{"formula": "NiAs-type ScTe", "sg": "P6₃/mmc, No. 194", "case": "+2.25% shear strain between [1-100] and [11-20]", "xc": "MS2", "density of states within about 0.2 eV of the Fermi energy [states/eV per atom]": 0.767}
{"formula": "NbTaO₅", "sg": "Pm, No. 6", "case": "+2.4% biaxial strain in the (001) plane", "xc": "DFT (PBEsol)", "remark": "doubtful", "harmonic mean of the directional hole effective masses [m_e]": 2.230}
{"formula": "Al₂Ca₄Ge₂AsP", "sg": "Pm, No. 6", "xc": "DFT (PBEsol)", "remark": "doubtful", "extinction coefficient at 589 nm": 1.513}
{"formula": "ZnCaAsI", "sg": "R-3m, No. 166", "case": "+5.4% shear strain between [1-100] and [0001]", "xc": "r²SCAN+D3(BJ)", "electron band mass [m_e]": 0.15}